Computed values

crystal, case, functional, remark, result
the gas-phase dissociation Sb(OMe)2⁻ → Sb(OMe) + OCH3⁻, -, ωB97M-V//ωB97X-D3(BJ), not checked against measurements, ΔE_diss(0 K) 2.57 eV
reaction Rh(cod)* → Rh(cyclo[CCH2CH2CHCHCH2CH2CH])* + H* on Rh(211), "cod: 1,5-cyclooctadiene", harmonic transition-state theory on RPBE//rev-vdW-DF2, -, "log10 of the rate constant of the forward reaction in s⁻¹ at 200 °C 10.8; log10 of the rate constant of the forward reaction in s⁻¹ at 300 °C 11.1; log10 of the rate constant of the forward reaction in s⁻¹ at 400 °C 11.4; common logarithm of the rate constant of the back reaction in s⁻¹ per site, at 300 °C and unit coverages 9.2"
splitting of surface-bound AlH(N(CH₃)₃) into surface-bound AlH and N(CH₃)₃ fragments on the (111) face of iridium, -, harmonic transition-state theory on optB88-vdW//rev-vdW-DF2, "the same calculation in rev-vdW-DF2 missed its lab check on barriers; a bond is so stretched that an adsorbate may be little more than its pieces; the barrier may be far too high, as the path may not begin at the reactant's lowest pose", log10 of the rate constant of the forward reaction in s⁻¹ at 200 °C 0.5; log10 of the rate constant of the forward reaction in s⁻¹ at 300 °C 2.8; log10 of the rate constant of the forward reaction in s⁻¹ at 400 °C 4.4
Si₀.₅Ge₀.₅(100)-(2×1) slab with one H adsorbed on each atom of the surface dimers, "SiHCl3 adsorbed, surface cell area 1.22 nm²", transition-state theory on ωB97M-V//r2SCAN+rVV10, not checked against measurements; one random arrangement of the alloy, log10 of the first-order rate constant for molecular desorption in s⁻¹ at 150 °C 12.4
clean W(110) surface, "one impact of a neutral 35 eV Ar atom, projectile launched perpendicular to the surface, aimed to miss top-layer tungsten by 0.87 Å and tungsten 2.1 Å deep by 0.84 Å, 0 K substrate, depths taken from the highest host atom, negative above it", r2SCAN molecular dynamics, "one trajectory, not a mean", kinetic energy (KE) of the substrate atoms at a simulation time of 29 fs 6.01 eV; kinetic energy (KE) of the substrate atoms at a simulation time of 36.6 fs 9.97 eV; kinetic energy (KE) of the substrate atoms at a simulation time of 51.9 fs 9.01 eV; kinetic energy (KE) of the substrate atoms at a simulation time of 65.2 fs 7.15 eV; kinetic energy (KE) of the substrate atoms at a simulation time of 71.8 fs 7.35 eV; kinetic energy (KE) of the substrate atoms at a simulation time of 84.8 fs 6.17 eV
In(acac)3 adsorbed on amorphous InGaZnO4 with 6.9 OH per nm², "molecular adsorption, coverage 0.43 nm⁻²", r2SCAN+rVV10, "partly dissociated, with a bond stretched by over 18%; one small patch, and a learned potential made the glass; the surface is metastable, as it has a lower form; a bond of the surface opens", net charge of the adsorbed species by Bader partitioning -0.03 e; adsorption-induced vacuum level shift -0.22 eV
polar orthorhombic (Pca21) Hf0.5Zr0.5O2 with Sc on 3.12% of the cation sites and Ta on 3.12% of the cation sites, "stress-free, one quasi-random Hf15Zr15ScTaO64 cell", r2SCAN+rVV10, -, Sc effective coordination number 6.7; average bond length of Sc 2.160 angstrom; Hf effective coordination number 6.8; average bond length of Hf 2.132 angstrom; Zr effective coordination number 6.8; average bond length of Zr 2.144 angstrom
tetragonal perovskite BaTiO₃, Sn substitutional on Ti (Sn_Ti), DFT (r2SCAN), the perfect host is probably unstable at 0 K, "r_min(Sn–O), charge state q = 0 2.04 angstrom; Δr(Sn) from the lattice site, q = 0 0.10 angstrom"
single Ru adatom on Bi-substituted Co(0001) (Bi in 1/4 of the top layer), -, r2SCAN+rVV10, "not checked against measurements; the search for paths was incomplete; the adatom is metastable, as it's lower once it enters or rearranges the surface; the added element's arrangement is assumed", minimum activation energy for surface diffusion by hopping 0.525 eV; Ea for exchange with a surface atom 0.535 eV
the gas-phase oxidative addition CuCp + NH3 → CuH(NH2)Cp, -, PBE0-D3(BJ)//ωB97X-D3(BJ), "the same calculation in ωB97M-V missed its lab check on transition metals' reaction enthalpies; a species has a lower, rearranged form; a species is a high-lying triplet, not what would really form", heat of reaction ΔH at 298 K 144.6 kJ mol⁻¹
amorphous In-Ga-Zn oxide (In:Ga:Zn = 2:1:1), "O atom (bonded to 2 In, 1 Ga and 1 Zn; 2.53 Å from the defect) at an O vacancy (charge +2; the missing O was bonded to 2 In and 2 Zn; nearest metals Zn at 1.8 Å, Zn at 2.1 Å, In at 2.3 Å, In at 2.7 Å and Ga at 3.3 Å)", LAK on r2SCAN geometries, such values missed their lab check; a learned potential made the glass; includes a lasting rearrangement of the glass, C_Q (e²qQ/h) of ¹⁷O -1.65 MHz
reaction SnH(OH)₂(g) → SnH(OH)(g) + OH(g), -, B2GP-PLYP-D3(BJ)//ωB97X-D3(BJ), not checked against measurements, bond dissociation energy D_0 2.33 eV